First-principles data

| Crystal | Space group | System | Functional | Remark | Energy relative to its best terrace site [eV] |
|---|---|---|---|---|---|
| Ir | Fm-3m | adsorbed atomic H on the (111) surface, unreconstructed, with the B step (close-packed, with a triangular microfacet), on the vicinal (332) surface with terraces 12.5 Å wide, one H per 8.1 Å of step, with H in the terrace's middle, in an fcc hollow, bonded to 3 Ir of the terrace | r2SCAN+rVV10 on rescaled PBEsol geometries | not checked against measurements | 0.08 |